Computed values

Within DFT (PBEsol), ordered Hf$_{0.25}$Zr$_{0.5}$Ti$_{0.25}$O$_{2}$ in C222, #21 ((001) biaxial strain, ε = -1%) is found to have a longest distance from Ti to its first shell of neighbours of 2.006 Å and a strain normal to the (001) plane of 1.230 %.
ScBiFe$_{2}$O$_{6}$ in R3, #146 (ferromagnetically ordered) was studied in LAK (remark: doubtful: it includes the strain energy of another functional's geometry), where its energy of formation equals -1.96 eV per atom.
Within DFT (PBE), a sheet of Ge2MoCrTe6 (+2% uniaxial strain in its plane, at right angles to a shortest lattice vector) is found to have a mean distance to the nearest neighbour of 2.626 Å, a height between the outermost atoms of 3.457 Å, a shortest distance from Cr to its first shell of neighbours of 2.781 Å, a longest distance from Cr to its first shell of neighbours of 2.797 Å and a transverse strain in the plane of -0.474 %.
Within DFT (PBEsol), a sheet of GeSiCS (remark: doubtful) is found to have an electron affinity of 3.29 eV.